## N2 on clean Pt(111), molecular adsorption, coverage 0.94 nm⁻²
vdW-DF2 results
remark: the same calculation in r2SCAN+rVV10 missed its lab check
adsorption energy, defined as E(adsorbate/surface) − E(surface) − E(free adsorbate): -0.05 eV

## α-Al2O3 in R-3c, Ru at the Al position (RuAl), charge +1, spin 1, about C1 symmetry, nucleus: O with 3 Al at 1.86 to 2.02 Å and 1 Ru at 1.95 Å, 1.95 Å from the atom with the most spin
r²SCAN on HSE06 geometries results
remark: the sign means little, as η is near 1
¹⁷O C_Q: 3.63 MHz